Calculated properties

1. Fe4Pd2Pt3 (Fmm2): MACE-MPA-0 (machine-learned potential) (remark: doubtful: the cell and its end members may not have kept one structure) mixing enthalpy with respect to I4/mmm Fe4Pd5 and I4/mmm Fe4Pt5 -2.765 meV per atom